First-principles data

## Cu4 Po4 Ti1 in No. 215
HSE06 results
theoretical smallest valence-to-conduction band separation at the same k-point: 1.48 eV
theoretical band gap in the presence of spin-orbit coupling: 1.03 eV